r²SCAN run on Si₃Ge:As (P-4m2, [As] = 2.5×10²⁰ cm⁻³, 2.08% of Ge sites), ordered alloy, periodic array of neutral dopants, at the undoped r2SCAN lattice (remark: not checked against measurements) finished: change from spin-orbit coupling in the Fermi level's depth in the band (undoped host with as many electrons in rigid bands) = 0.000 eV
r²SCAN run on Si (Fd-3m) with B on 1.85% of the Si sites (9.2×10²⁰ cm⁻³), periodic array of neutral dopants, at the undoped r2SCAN lattice (remark: not checked against measurements) finished: change from spin-orbit coupling in the Fermi level's depth in the band (undoped host with as many holes in rigid bands) = 0.015 eV
r²SCAN run on 3C-SiC (F-43m) containing 3.0×10²¹ cm⁻³ of substitutional P_Si (6.25% of the Si sublattice), periodic array of neutral dopants, at the undoped r2SCAN lattice (remark: not checked against measurements) finished: change from spin-orbit coupling in the Fermi level's depth in the band (undoped host with as many electrons in rigid bands) = 0.000 eV
r²SCAN run on β-Ga2O3 (C2/m) with H on 1.67% of the O sites (9.5×10²⁰ cm⁻³), periodic array of neutral dopants, site beside 3 Ga (1 of them tetrahedral), at the undoped r2SCAN lattice, site symmetry m (remark: not checked against measurements; another form is close in energy, and other methods may prefer it) finished: change from spin-orbit coupling in the Fermi level's depth in the band (undoped host with as many electrons in rigid bands) = 0.000 eV
r²SCAN run on Si (Fd-3m) with B on 0.781% of the Si sites (3.9×10²⁰ cm⁻³), periodic array of neutral dopants, at the undoped r2SCAN lattice (remark: not checked against measurements) finished: change from spin-orbit coupling in the Fermi level's depth in the band (undoped host with as many holes in rigid bands) = 0.015 eV
r²SCAN run on Ia-3 In₂O₃ with 9.5×10²⁰ Si atoms/cm³ occupying 3.12% of the In positions, periodic array of neutral dopants, site beside 6 O, at the undoped r2SCAN lattice, site symmetry -3 (remark: not checked against measurements; another form is close in energy, and other methods may prefer it) finished: change from spin-orbit coupling in the Fermi level's depth in the band (undoped host with as many electrons in rigid bands) = -0.001 eV
r²SCAN run on Ge (Fd-3m) doped with 0.781 at.% substitutional Tl (3.4×10²⁰ cm⁻³), periodic array of neutral dopants, at the undoped r2SCAN lattice, conduction band edge taken at L (remark: not checked against measurements) finished: change from spin-orbit coupling in the Fermi level's depth in the band (undoped host with as many holes in rigid bands) = 0.088 eV
r²SCAN run on Si-doped InAs (F-43m, 6.6×10²⁰ cm⁻³, 3.7% of In sites substituted), periodic array of neutral dopants, at the undoped r2SCAN+rVV10 lattice (remark: not checked against measurements) finished: change from spin-orbit coupling in the Fermi level's depth in the band (undoped host with as many electrons in rigid bands) = -0.002 eV
r²SCAN run on Si3Ge (P-4m2) with Te on 6.25% of the Ge sites (7.5×10²⁰ cm⁻³), ordered alloy, periodic array of neutral dopants, at the undoped r2SCAN lattice (remark: not checked against measurements) finished: change from spin-orbit coupling in the Fermi level's depth in the band (undoped host with as many electrons in rigid bands) = 0.000 eV
r²SCAN run on P-doped SiGe (F-43m, 8.7×10²⁰ cm⁻³, 3.7% of Ge sites substituted), ordered alloy, periodic array of neutral dopants, at the undoped r2SCAN lattice (remark: not checked against measurements) finished: change from spin-orbit coupling in the Fermi level's depth in the band (undoped host with as many electrons in rigid bands) = 0.000 eV
r²SCAN run on GaN (P63mc) with Mg on 6.25% of the Ga sites (2.7×10²¹ cm⁻³), periodic array of neutral dopants, at the undoped r2SCAN lattice (remark: not checked against measurements) finished: change from spin-orbit coupling in the Fermi level's depth in the band (undoped host with as many holes in rigid bands) = 0.002 eV
r²SCAN run on 4H-SiC (P63mc) with N on 1.56% of the C sites (7.6×10²⁰ cm⁻³), periodic array of neutral dopants, site beside 4 Si (quasi-cubic), at the undoped r2SCAN lattice, site symmetry 3m (remark: not checked against measurements; another form is close in energy, and other methods may prefer it) finished: change from spin-orbit coupling in the Fermi level's depth in the band (undoped host with as many electrons in rigid bands) = 0.000 eV